DFT results

bare Si(001)-2×1 surface, reaction SiH3CH3(g) → SiH3* + CH3* (dissociative adsorption; the two halves go to the two atoms of one dimer) at whichever two nearby dimer atoms give the lowest path (bare Si and bare Si), 2.36 nm² simulation cell / HSE06-D3(BJ)//r2SCAN+rVV10 (remark: not checked against measurements) / adsorption energy before reaction (negative if bound): -0.73 eV / reaction energy (from the separated reactants to the product): -2.43 eV